DFT results

## Y₆As₂SbBi₃ (P-1), neutral V_Y (next to 3 As and 3 Bi), 36-atom cell
HISS results
mean density of states in a window of roughly ±0.4 eV centred on EF: 0.197 states/eV per atom

## (110)-oriented Cs₂Ni₃Te₄ surface (Fmmm), 11.4 Å film
PBEsol results
surface energy per unit area: 0.57 J/m^2

## Y₂Cu₃Si (Fmmm), neutral V_Y (next to 8 Cu and 4 Si), 36-atom cell, from the pure elements
r2SCAN results
energy of formation: 3.89 eV

## (11-20)-oriented V₄InC₂Sb surface (P-6m2), 4.6 Å film
PET-OMAD-S (machine-learned potential) results
surface energy per unit area: 2.10 J/m^2

## (110)-oriented IrNi₄ surface (I4/m), 11.9 Å film
optPBE-vdW results
mean density of states in a window of roughly ±0.2 eV centred on EF: 1.767 states/eV per atom
spin polarisation of the electronic states near the Fermi level: -10.22 %
highest spin magnetic moment among all atomic sites: 0.343 Bohr magnetons

## Bi2Pd (Fm-3m), (110) surface, 11.9 Å film
MGGAC results
work function φ: 4.31 eV

## Zr₃Se₄ (C2/m)
r2SCAN results
mean density of states in a window of roughly ±0.2 eV centred on EF: 0.533 states/eV per atom

## BiTeO₃I (P2₁/c), Pb_Bi, 1 in 4
MACE-MPA-0 (machine-learned potential) results
remark: doubtful: it includes the strain energy of another functional's geometry
substitutional energy: 0.63 eV